According to r2SCAN, LaFeGeN (P4/nmm) has an average volume per atom of 16.4 Å^3/atom.